DFT results

silver hafnium fluoride (Ag4HfF10) [I4/m] by HSE06 => theoretical band gap 0.34 eV
AcMgGeI [R-3m] by r²SCAN + SOC => valence spin splitting 0.00 meV, valence spin splitting coefficient α 0.00 eV Å, conduction spin splitting 0.00 meV, conduction spin splitting coefficient α 0.00 eV Å